First-principles data

When an iron-for-silicon substitution (FeSi) in beta-Si3N4 (charge 0, spin 2, about Cs symmetry, nucleus: Si with 4 N at 1.73 Å, 3.05 Å from the atom with the most spin) is calculated with HSE06 (remark: the ground state is unsure; the isotropic part lacks core polarization), the weakest principal silicon-29 hyperfine coupling is -2.86 MHz, the ²⁹Si A-tensor principal component of second-largest magnitude is -2.97 MHz and the ²⁹Si A-tensor eigenvalue of greatest magnitude is -4.69 MHz. When the arsenic–vacancy pair (AsSi–VSi) in Si (charge 0, spin 1/2, about Cs symmetry, nucleus: Si with 4 Si at 2.35 to 2.36 Å, 3.83 Å from the atom with the most spin, mean of 2 alike) is calculated with HSE06 (remark: the isotropic part lacks core polarization), the weakest principal silicon-29 hyperfine coupling is -23.2 MHz, the ²⁹Si A-tensor principal component of second-largest magnitude is -24.1 MHz and the ²⁹Si A-tensor eigenvalue of greatest magnitude is -38.0 MHz.